Calculations on Sr₂Pt₁₀H (No. 35) with RPBE (remark: −1.28 eV on another face) yield an adsorption energy of H less that of O by RPBE of -0.62 eV.